Simulation summary

formula  symmetry  system  method  remark  result
Mn3N2  I4/mmm  +2% biaxial strain in the (001) plane, other dimensions held  DFT (PBEsol)  not the ground state; doubtful: a control may not isolate what it is meant to, or may not be quite as described  net magnetic moment 1.54 μB/atom
MnPb4Se4Te  I-4  -  hybrid DFT (HSE06)  -  largest spin moment on one atom 4.546 μB